DFT results

[r2SCAN meta-GGA] Ag6Cu [R-3], neutral Ne interstitial, 28-atom cell, Cu-rich: formation energy E_f = 3.84 eV
[DFT (PBEsol)] tetragonal Ti-Nb-Ru compound Ti3Nb2Ru5 [P4/mmm, tetragonal], (101) surface plane, 12.0 Å film: surface energy γ = 2.91 J/m2
[DFT (PBEsol)] tetragonal CsNi2F6 (cesium nickel fluoride) [I4_1/amd, tetragonal], neutral V_F center, 36-atom cell: density of states within about 0.4 eV of the Fermi energy = 0.359 states/eV per atom, spin polarisation in the vicinity of the Fermi level = 1.14 %, total magnetic moment per cell = 13 Bohr magnetons, highest spin moment of any atom = 1.413 Bohr magnetons
[r2SCAN meta-GGA] Sr2NbO4 [I4/mmm], (100) surface, 8.0 Å film: density of states within about 0.2 eV of the Fermi energy = 0.332 states/eV per atom
[r2SCAN+SOC] orthorhombic W-Ni-Pt compound W2Ni5Pt [Fmmm, orthorhombic], close pair: density of states within about 0.4 eV of the Fermi energy = 0.379 states/eV per atom
[r2SCAN meta-GGA] monoclinic Ba4PoI4 [C2/m, monoclinic], Te_I center (5-fold site), 1 in 12: density of states within about 0.4 eV of the Fermi energy = 0.444 states/eV per atom
[HSE03] MgLa2Sn9 [P4/mmm], neutral Mg-on-La antisite, 24-atom cell: density of states within about 0.4 eV of the Fermi energy = 0.429 states/eV per atom
[DFT (PBEsol)] trigonal PtB (platinum monoboride) [P-3m1, trigonal], (11-20) surface plane, 4.6 Å film: calculated electronic band gap = 0.00 eV
[r2SCAN+SOC] orthorhombic Ca-Ag compound CaAg2 [Imma, orthorhombic], Y_Ca center, 1 in 8 (remark: doubtful: it includes the strain energy of another functional's geometry): ΔE_sub = 0.10 eV
[r2SCAN meta-GGA] tetragonal Sc4CNO2 [I4/mmm, tetragonal]: lattice constant a = 4.522 Å, c lattice constant = 8.971 Å
[DFT (PBEsol)] orthorhombic SrPb4Se5 (strontium lead selenide) [Immm, orthorhombic], (010) surface plane, 9.2 Å film: ionization potential (IP) = 4.46 eV
[HSE06 hybrid DFT] Mg2SiO4 [P-3m1], Cu substituting for Mg (site 2 of 2), 1 in 12: lattice constant a = 5.948 Å, c lattice constant = 4.784 Å, average of the 6 shortest interatomic distances from the doping site = 2.092 Å, per-atom volume change ΔV/V_0 = 0.252 %